Simulation summary

ordered GaSb0.25P0.75 in #38 was studied in r2SCAN+rVV10, where its ΔHf equals -0.37 eV per atom.
La4As3S in #65 was studied in r2SCAN+rVV10, where its optical transmission window width above the lowest-energy plasmon equals 0.38 eV, its width of the photon-energy range with indefinite permittivity equals 0.00 eV, its chroma √(a*² + b*²) equals 1, its L* colour parameter equals 62, its a* (+ red, − green) equals 1 and its b* color value (+ yellow, − blue) equals 1.